{"compound": "InGaZnO4 in the amorphous phase", "system": "Ga atom (bonded to 4 O; 3.95 Å from the defect) at an O vacancy (charge 0; the missing O was bonded to 3 In and 1 Zn; nearest metals Zn at 1.6 Å, In at 2.0 Å, In at 2.3 Å, In at 2.5 Å and Zn at 3.0 Å)", "method": "r²SCAN", "remark": "not checked against measurements; a learned potential made the glass; with the core hole its sign may differ", "initial-state Ga 1s core-level binding energy shift relative to the Ga average in the defect-free film [eV]": -0.15, "initial-state Ga 1s core-level binding energy shift relative to the same atom in the defect-free structure [eV]": -0.04}
{"compound": "(111)A-oriented GaAs with a clean 2×2 surface", "system": "reaction CBr4(g) → CBr3* + Br* (dissociative adsorption; CBr3 goes to the As atom and Br to the Ga atom) at two bonded surface atoms (bare Ga and bare As), 1.66 nm² surface cell", "method": "r2SCAN+rVV10", "ZPE(TS) − ZPE(adsorbed state) [eV]": -0.03, "difference in zero-point energy between the transition state and the separated reactants [eV]": -0.02, "ZPE correction to the adsorption energy of the unreacted adsorbed state [eV]": 0.01}
{"compound": "amorphous SiO2 with 4.1×10¹⁴ OH/cm²", "system": "reaction Ru(tmm)(CO)3 → Ru(tmm)(CO)2* + CO (Ru(tmm)(CO)3 = tricarbonyl(trimethylenemethane)ruthenium) at a full inhibitor layer of benzotriazole (bound by benzotriazole + OH* → C6H4N3* + H2O; 2.1 per nm²), 1.45 nm² supercell", "method": "r2SCAN+rVV10", "remark": "an unconfirmed saddle; one patch of a glass that a learned potential made; the slab has a lower form", "net Bader charge of the reacting O atom at the TS [e]": -1.48, "net Bader charge of the reacting Ru atom at the TS [e]": 0.87, "net Bader charge of the reacting C atom at the TS [e]": 1.16}
{"compound": "layered hexagonal (held flat) GaN with Sc on 50% of the cation sites", "system": "clamped to the wurtzite phase's (0001) plane at +1% biaxial strain, one quasi-random Ga24Sc24N48 cell", "method": "r2SCAN+rVV10", "average Bader charge of Ga [e]": 1.67, "average Bader charge of Sc [e]": 1.88, "average Bader charge of N [e]": -1.77}
{"compound": "a-Si:H (10% H, H12Si108 cell)", "system": "one NH3 molecule, site: one cell's bottleneck, ring: 12 Si, center to nearest atom of undisturbed glass: 2.25 Å, shortest contact: H–H 1.79 Å", "method": "r2SCAN+rVV10", "remark": "a learned potential made the glass; bonds of the glass change; for the intact gas, which may also react with the glass; another electronic state may be lower; a lower path may be missing", "jump distance [Å]": 4.4, "largest net atomic displacement in the glass network on barrier crossing [Å]": 2.3, "ETS − E(shallower site) for that single hop at coarser settings [eV]": 2.32, "single-jump Ea from the more stable side (coarser settings) [eV]": 2.83}
{"compound": "AlAs", "space_group": "F-43m", "system": "Ge on Al's site at the intrinsic stacking fault on (111), charge +1", "method": "HSE06 on r2SCAN geometries", "remark": "not checked against measurements", "dopant segregation energy at the site closest to the fault plane, taken from the side of the polar fault with the lower dopant energy, negative values meaning segregation is favored [eV]": 0.040, "minimum segregation energy over sites near the planar fault, for the side of the polar fault on which the defect has the lower energy, negative if bound to the fault [eV]": 0.014}
{"compound": "reaction Al(N(CH3)2)3* → Al(N(CH3)2)2* + N(CH3)2* on Al-terminated RuAl(100)", "method": "rev-vdW-DF2", "remark": "this method puts whole depositions too far uphill", "ΔE_rxn (species adsorbed separately) [eV]": 0.30}
{"compound": "the gas-phase dissociation SiH2I → SiHI + H", "method": "B2GP-PLYP-D3(BJ)//ωB97X-D3(BJ)", "remark": "not checked against measurements", "BDE at 0 K [eV]": 2.50}